Computed values

Q: What does r²SCAN+rVV10 give for a surface Al atom (bonded to 3 O, and to Cl of the adsorbate; 0.3 Å above the adsorbate-free surface's top heavy atom; one of 3 alike) beside intact adsorbed TaCl5 on bare α-Al2O3 (0001) substrate (adsorption density 0.73 nm⁻²)?
A: The d_min(Al–O) is 1.70 Å, the distance from Al to its farthest bonded O neighbor is 1.80 Å and the aluminum–chlorine bond distance to the adsorbate is 2.23 Å.